Computed values

According to DFT (r2SCAN), Re substituting for Co in CsCl-type CoSi [Pm-3m] (1 in 16) has a substitutional energy of 0.6 eV.